Simulation summary

LiMn2Si2Te6 (space group P312); r²SCAN; bulk modulus B0: 41 GPa